First-principles data

Compound; Symmetry; Case; Theory; Calculated bandgap [eV]; experiment
PbSiN2; P-6m2; -; optB88-vdW; 0.00; -
PbCsIClBr; Pmmm; -; r²SCAN+D3(BJ); 1.64; -
CdRb4AsP; R3m; -; HSE06@PBE; 1.15; -
Si4Ge3Sn; Pm; (100) biaxial strain, ε = +0.75%; GFN1-xTB (tight binding); 0.00; -
rock-salt tin(II) sulfide; -; -; optB88-vdW; 0.00; SnS (Pnma): band gap 1.07 eV
wurtzite SiGe; P63mc; -2.4% biaxial strain in (0001), no Poisson relaxation; GW (G0W0@PBE); 0.81; Si0.5Ge0.5 (alloy, amorphous): optical gap 1.43 eV (film, hydrogenated a-Si,Ge:H, about 50 at.% Ge, magnetron sputtered, Tauc plot)
TaScSr2O6; P4/mmm; -; DFT-PBEsol; 1.32; -
In4PAs2Sb; R3m; -; r²SCAN+D4; 0.00; -
wurtzite aluminium nitride; P63mc; (10-10) biaxial strain, ε = -0.5%; B3LYP; 6.06; unstrained AlN (P63mc): band gap 6.1 eV (direct)
AlInBN3; P3m1; -; vdW-DF-C09; 0.94; -
GaInS2; R3m; -; r²SCAN+D3(BJ); 1.48; -
cristobalite-type boron orthophosphate; I-4; -; GLLB-SC; 11.56; -
AlGaSc2O6; R3; -; DFT-PBEsol; 4.36; -
SbNbCl8; Cmmm; -; rSCAN; 0.88; -
MoW3S2Se6; P3m1; (0001) biaxial strain, ε = -1.6%; HSE06@PBE; 1.03; -
wurtzite zinc(II) selenide; -; -; PBE0@PBE; 2.87; band gap 2.8 eV (wurtzite)